First-principles data

* SrSbAsO6 (P312), neutral Cu interstitial, 27-atom cell: r2SCAN largest displacement of a host atom 0.303 Å
* Sc2VFeO6 (P21/c): PBEsol (remark: doubtful) N(E) within ~0.4 eV of EF 0.425 states/eV per atom, DOS spin polarization near EF -94.86 %, largest atomic spin magnetic moment 3.409 μ_B, alloy formation enthalpy from the Pnma parent compounds ScVO3 and ScFeO3 -17.96 meV atom⁻¹
* Ag2HgSiSe4 (100) surface (I-42m), 14.6 Å thick layer: r2SCAN calculated VBM–CBM gap 0.69 eV
* Pt3Pd2Zn4 (P-3m1): HSE06 N(E) within ~0.4 eV of EF 0.230 states/eV per atom
* HgZn2Te3 (010) surface (Cc), 19.8 Å thick layer: HSEsol electron affinity (EA) 3.97 eV
* ordered Mg0.25Cd0.75S (P-4m2), Se atom occupying a S lattice site (SeS) (next to 2 Cd and 2 Mg), on 1 of 16 sublattice sites: r2SCAN ΔE_sub 0.26 eV
* A15 Mo3Ir, Pd atom occupying a Mo lattice site (PdMo), on 1 of 24 sublattice sites: PBEsol N(E) within ~0.4 eV of EF 0.946 states/eV per atom
* Ti6CoNi5 (C2/m): r2SCAN N(E) within ~0.4 eV of EF 0.834 states/eV per atom